Calculated properties

According to PBEsol, the band of the antisymmetric N-H stretch of NH2 bonded to Hf and N (one mode per cell) at the reacting site after the step O-HfCl3* + N2H4 → O-HfCl2(NHNH2)* + HCl (earlier: HfCl4 binds at O-H and loses Cl as HCl) on α-cristobalite SiO2(101) with 4.9 single silanols per nm² (1.6 nm² cell) (remark: not checked against measurements; the product may have lower forms) has an out-of-plane IR intensity per cell of 4.2 km/mol.
At the r²SCAN+rVV10 level, the band of the Si-H stretch of SiH bonded to three Si (one mode per cell) at the reacting site after the step Si-H* + HfBr4 → Si-HfBr3* + HBr on H/Si(100)-(2×1) at 1 ML coverage (one H on each dimerized Si) (1.2 nm² surface cell) (remark: not checked against measurements; this method's intensities are noisy on Si and Ge, and weak ones by twofold or more; the product may have lower forms) shows an out-of-plane IR intensity per cell of 6.7 km/mol.